First-principles data

trigonal La2Pd4CdPb intermetallic (P-3m1, trigonal), (10-10) facet, 4.0 Å film by revPBE (remark: doubtful: it includes the strain energy of another functional's geometry) → E_surf 1.08 J/m2
rhombohedral AgAl intermetallic (R-3m, rhombohedral), (10-11) facet, 10.2 Å film by r²SCAN → work function Φ 4.01 eV